Within r2SCAN, Hf4CuInC2 in P-6m2 is found to have a resistivity–mean free path product along the worst axis of 46.9 ×10⁻¹⁶ Ω m². Within r2SCAN, LaNi4P3 in P4/mmm is found to have a resistivity–mean free path product along the worst axis of 16.1 ×10⁻¹⁶ Ω m². Nb4Mo2Al3C3 in C2/c was studied in r2SCAN, where its resistivity–mean free path product along the worst axis equals 38.3 ×10⁻¹⁶ Ω m². Within r2SCAN, V2WAl in P4/mmm is found to have a resistivity–mean free path product along the worst axis of 43.2 ×10⁻¹⁶ Ω m². V3InSb5 in P6/mmm was studied in r²SCAN+rVV10, where its resistivity–mean free path product along the worst axis equals 45.5 ×10⁻¹⁶ Ω m² and its degree of transport spin polarisation equals -5 %. UNi2Si2 in I4/mmm was studied in r2SCAN, where its resistivity–mean free path product along the worst axis equals 32.7 ×10⁻¹⁶ Ω m². Y5Sc4 in I4/mmm was studied in r2SCAN, where its resistivity–mean free path product along the worst axis equals 31.8 ×10⁻¹⁶ Ω m² and its degree of transport spin polarisation equals 3 %. Within r2SCAN, Y3AsP2 in I4/mmm is found to have a resistivity–mean free path product along the worst axis of 112 ×10⁻¹⁶ Ω m². Within r2SCAN, Pt3Cu2 in R-3m is found to have a resistivity–mean free path product along the worst axis of 10.4 ×10⁻¹⁶ Ω m². Hf2RhSi2 in P4/mbm was studied in r2SCAN, where its resistivity–mean free path product along the worst axis equals 48.6 ×10⁻¹⁶ Ω m². Ba3In2Al2 in C2/m was studied in r2SCAN, where its resistivity–mean free path product along the worst axis equals 149 ×10⁻¹⁶ Ω m². La5NiZn4 in P4/mmm was studied in r2SCAN, where its resistivity–mean free path product along the worst axis equals 20.5 ×10⁻¹⁶ Ω m². Within r2SCAN, CrMn2Fe in P4/mmm is found to have a resistivity–mean free path product along the worst axis of 18.0 ×10⁻¹⁶ Ω m² and a degree of transport spin polarisation of 94 %. Within r2SCAN, Zr6C4Sb in Cmcm is found to have a resistivity–mean free path product along the worst axis of 84.7 ×10⁻¹⁶ Ω m². Within r2SCAN, CeAgAsO in P4/nmm is found to have a resistivity–mean free path product along the worst axis of 353 ×10⁻¹⁶ Ω m². Within r2SCAN, Rh6B2P in C2/m is found to have a resistivity–mean free path product along the worst axis of 14.0 ×10⁻¹⁶ Ω m². Within r2SCAN, SrMgInGe2 in I-4m2 is found to have a resistivity–mean free path product along the worst axis of 41.0 ×10⁻¹⁶ Ω m². Within r2SCAN, NiRh4Ge2 in R-3m is found to have a resistivity–mean free path product along the worst axis of 19.8 ×10⁻¹⁶ Ω m² and a degree of transport spin polarisation of 77 %. Mg2Pd5GaSi2 in P4/mbm was studied in r2SCAN, where its resistivity–mean free path product along the worst axis equals 24.7 ×10⁻¹⁶ Ω m². Sc2Ni3Si5 in Cmc2_1 was studied in r2SCAN, where its resistivity–mean free path product along the worst axis equals 207 ×10⁻¹⁶ Ω m². Ca2PdCu3P4 in P-4m2 was studied in r2SCAN, where its resistivity–mean free path product along the worst axis equals 24.1 ×10⁻¹⁶ Ω m². Within r2SCAN, ScPd3Zn2 in Cmmm is found to have a resistivity–mean free path product along the worst axis of 40.4 ×10⁻¹⁶ Ω m². Within r2SCAN, Ba2Pd3AgGe4 in P-4m2 is found to have a resistivity–mean free path product along the worst axis of 40.0 ×10⁻¹⁶ Ω m². Within r2SCAN, ScHf2ZnN in P4/mmm is found to have a resistivity–mean free path product along the worst axis of 15.5 ×10⁻¹⁶ Ω m².